Within PBEsol, the point defect V$_{Ge}^{0}$ in La$_2$Rh$_3$Ge (P6$_3$/mmc, #194) (36-atom cell) is found to have an electronic DOS in a window of about ±0.4 eV centered on the Fermi energy of 0.631 states/eV per atom. MgZr$_2$Pt$_2$ (P4/mbm, #127) was studied in HSE06, where its electronic DOS in a window of about ±0.4 eV centered on the Fermi energy equals 0.536 states/eV per atom.